Within hybrid DFT (HSE06), substitutional P on the Si site at the Er3Si5(11-21)/Si(001) interface (1.69×10¹⁴ per cm²) (remark: a coarse k-mesh; a lone dopant may differ; an idealized interface; the same calculation in r2SCAN failed its lab check) is found to have a shift of the electron barrier (doped less clean) of -0.04 eV. Mo(110)/4H-SiC(0001) interface with B on the Si site (0.61×10¹⁴ per cm²) was studied in DFT (r2SCAN) (remark: an idealized interface; this method failed its lab check on Si and Ge), where its shift of the electron barrier (doped less clean) equals -0.06 eV. Within hybrid DFT (HSE06), Sc in place of Ni at the interface of NiGe(101) on Ge(111) (1.79×10¹⁴ per cm²) (remark: another sort of site lies lower; a nearly equal site gives another shift; a coarse k-mesh; a lone dopant may differ; an idealized interface; the same calculation in r2SCAN failed its lab check) is found to have a shift of the electron barrier (doped less clean) of 0.11 eV. Within hybrid DFT (HSE06), Al(001) contact on Ge(001) with interfacial Ge replaced by Te (1.55×10¹⁴ per cm²) (remark: a lone dopant may differ; an idealized interface; the same calculation in r2SCAN failed its lab check) is found to have a shift of the electron barrier (doped less clean) of -0.03 eV. Within DFT (r2SCAN), TiN(111)/GaN(10-10) interface with S substituted for N (0.76×10¹⁴ per cm²) (remark: an idealized interface; this method failed its lab check on Si and Ge) is found to have a shift of the electron barrier (doped less clean) of -0.18 eV. Within DFT (r2SCAN), H as an interstitial at the interface of MoSi2(110) on Si(111) (1.95×10¹⁴ per cm²) (remark: an idealized interface; this method failed its lab check) is found to have a shift of the electron barrier (doped less clean) of -0.18 eV. Within hybrid DFT (HSE06), substitutional N on the Si site at the NiSi(100)/Si(111) interface (1.3×10¹⁴ per cm²) (remark: another sort of site lies lower; a coarse k-mesh; an idealized interface; the same calculation in r2SCAN failed its lab check) is found to have a shift of the electron barrier (doped less clean) of -0.04 eV. Within hybrid DFT (HSE06), H as an interstitial at the interface of TiGe2(010) on Ge(001) (1.24×10¹⁴ per cm²) (remark: another sort of site lies lower; an idealized interface; the same calculation in r2SCAN failed its lab check) is found to have a shift of the electron barrier (doped less clean) of 0.02 eV. Within hybrid DFT (HSE06), substitutional Sb on the Si site at the MoSi2(110)/Si(001) interface (1.12×10¹⁴ per cm²) (remark: an idealized interface; the same calculation in r2SCAN failed its lab check) is found to have a shift of the electron barrier (doped less clean) of -0.10 eV. Bi_Si at the C49-TiSi2(021)/Si(110) interface (0.6×10¹⁴ per cm²) was studied in DFT (r2SCAN) (remark: an idealized interface; this method failed its lab check), where its shift of the electron barrier (doped less clean) equals -0.06 eV. Within hybrid DFT (HSE06), Zn in place of Ga at the interface of Pd(001) on GaN(0001) (1.42×10¹⁴ per cm²) (remark: a coarse k-mesh; a lone dopant may differ; an idealized interface; the same calculation in r2SCAN failed its lab check on Si and Ge) is found to have a shift of the electron barrier (doped less clean) of 0.12 eV. Within DFT (r2SCAN), substitutional P on the Ge site at the TiGe2(010)/Ge(001) interface (1.24×10¹⁴ per cm²) (remark: the Fermi level reaches a band edge; an idealized interface; this method failed its lab check) is found to have a shift of the electron barrier (doped less clean) of -0.01 eV.